Formula; Space group; Method; Result; experiment
Cs2LuF5; Imm2; r2SCAN meta-GGA; "electronic dielectric constant 2.32; lowest zone-centre optical mode frequency 43 1/cm; highest Γ-point phonon frequency including LO–TO splitting 462 1/cm"; -
powellite (CaMoO4); -; r2SCAN meta-GGA; "electronic dielectric constant 3.75; frequency of the lowest-lying optical mode 113 1/cm; highest Γ-point phonon frequency including LO–TO splitting 916 1/cm; negative-permittivity bandwidth in the 770–1250 cm⁻¹ range 102 1/cm"; -
AuC4N3; P2_1/m; r2SCAN meta-GGA; electronic dielectric constant 3.63; -
PbFCl-type CaBrF; -; r2SCAN meta-GGA; electronic dielectric constant 3.10; -
Li4Tl2BeCl12; P1; r2SCAN meta-GGA; electronic dielectric constant 3.47; -
delafossite CuScO2; R-3m; r2SCAN meta-GGA; "electronic dielectric constant 5.50; frequency of the lowest-lying optical mode 139 1/cm; highest Γ-point phonon frequency including LO–TO splitting 738 1/cm; highest principal index of refraction 2.41; largest principal value of Z*(Sc) 4.31 e"; -
Na2TeO4; Cmmm; r2SCAN meta-GGA; "electronic dielectric constant 2.65; lowest zone-centre optical mode frequency 97 1/cm; highest Γ-point phonon frequency including LO–TO splitting 797 1/cm; lowest polar transverse optical phonon frequency ωTO 167 1/cm; static birefringence Δn(0) 1.64"; -
garnet-type Na1.5Li1.5ScF6; -; r2SCAN meta-GGA; "electronic dielectric constant 2.00; lowest zone-centre optical mode frequency 65 1/cm; highest Γ-point phonon frequency including LO–TO splitting 633 1/cm"; -
Ba2YAsO6; Fm-3m; DFT (PBEsol); "electronic dielectric constant 4.52; lowest zone-centre optical mode frequency 117 1/cm; highest Γ-point phonon frequency including LO–TO splitting 731 1/cm; mean wavenumber of the polar vibrational modes 192 1/cm"; -
FeTiTe; F-43m; r2SCAN meta-GGA; "electronic dielectric constant 19.22; frequency of the lowest-lying optical mode 235 1/cm; highest Γ-point phonon frequency including LO–TO splitting 363 1/cm; mean Born dynamical charge on Fe -6.78 e; highest principal index of refraction 4.38"; -
NaN3; Cm; r2SCAN meta-GGA; "electronic dielectric constant 2.33; frequency of the lowest-lying optical mode 102 1/cm; highest Γ-point phonon frequency including LO–TO splitting 2276 1/cm; Pekar factor 1/ε∞ − 1/ε_0 0.236"; NaN3 (R-3m): electronic permittivity = 2.2
K2PdC2; P-3m1; r2SCAN meta-GGA; "electronic dielectric constant 4.94; lowest zone-centre optical mode frequency 55 1/cm; highest Γ-point phonon frequency including LO–TO splitting 1868 1/cm; Pekar factor 1/ε∞ − 1/ε_0 0.1017"; -